First-principles data

crystal & symmetry & method & result \\
\hline
Mg$_3$AuZn$_8$ & R3m, rhombohedral & r2SCAN meta-GGA & Au 5d PDOS per atom integrated over occupied states 9.8; Au 5d-band center vs. E$_F$ (occupied states) -5.05 eV; Zn 3d PDOS per atom integrated over occupied states 10; Zn 3d-band center vs. E$_F$ (occupied states) -8.14 eV \\
La$_4$CoBi & C2/c, monoclinic & r2SCAN meta-GGA & ΔH$_f$ -0.40 eV per atom \\
Sc$_3$SeBr$_4$Cl$_3$ & P3m1, trigonal & HSE06 hybrid DFT & computed band gap 3.67 eV \\
LaY$_5$Ag$_6$ & Cmmm, orthorhombic & r2SCAN meta-GGA & orbital-resolved DOS at E$_F$ for La 5d (eV⁻¹ per La atom) 0.97; orbital-resolved DOS at E$_F$ for La 4f (eV⁻¹ per La atom) 0.11; orbital-resolved DOS at E$_F$ for Y 4d (eV⁻¹ per Y atom) 0.82; orbital-resolved DOS at E$_F$ for Ag 4d (eV⁻¹ per Ag atom) 0.058 \\